Crystal, Symmetry, Case, Theory, Remark, Principal ¹⁷⁷Hf hyperfine value (smallest in size) [MHz], Principal ¹⁷⁷Hf hyperfine value (middle in size) [MHz], Principal ¹⁷⁷Hf hyperfine value (largest in size) [MHz]
monoclinic hafnium oxide, "P21/c, monoclinic", "Ti-vacancy pair (Ti_Hf–Va_O), charge -2, spin 1, on the O site with 4 Hf at a mean 2.20 Å, about C1 symmetry, nucleus: Hf with 6 O at 2.03 to 2.26 Å, 3.41 Å from the atom with the most spin", HSE06, hardly checked against measurements for such a metal; the isotropic part lacks core polarization, -4.55, -4.90, -5.35